Compound, Symmetry, System, Functional, Electron affinity [eV]
Sr2ZnNAs, P21/m, "(100) surface, 6.5 Å film", GGA-PBEsol, 1.88
WAlN2, "P3m1, no. 156", "(11-20) surface plane, 4.5 Å film", r2SCAN meta-GGA, 3.27